[OFR2] BaLaAu2Zn2 (space group #164) (remark: doubtful: it includes the strain energy of another functional's geometry): formation energy = -0.6 eV/atom
[HSE06 hybrid DFT] (11-20) Cs2Rb2HgBi2 surface (space group #166), slab thickness = 15.9 Å: specific surface energy = 0.2 J/m²